Calculated properties

Ba3Ti2SnO9 [Cmmm, No. 65] by rigid-ion Morse (force field) (remark: without LO-TO splitting) -> top zone-centre optical mode 696 cm-1
marcasite-type RuSb2 [Pnnm], -1.2% biaxial strain in the (001) plane by SCAN -> E_strained − E_unstrained 6.636 meV/atom, mean in-plane normal stress in the tension-positive convention -4.213 GPa
CuIn5O8 [F-43m, No. 216], uniaxial strain ε = +0.5% along [001] by GGA-PBEsol -> D(E) averaged from about 0.4 eV below to about 0.4 eV above EF 0.215 states/eV per atom
LiVNbO4 [P4_322, No. 95] by GGA-PBEsol (remark: not the ground state) -> max. atomic spin moment ms 1.814 μB